α-cristobalite SiO2(101) with 4.9 single silanols per nm², band of the bend of OH bonded to Hf and Si (one mode per cell) at the reacting site before the step O-HfI3* + NH3 → O-HfI2(NH2)* + HI (earlier: HfI4 binds at O-H and loses I as HI), 1.6 nm² cell
functional: DFT-PBEsol
remark: not checked against measurements
infrared band strength per cell for out-of-plane polarisation: 75 km/mol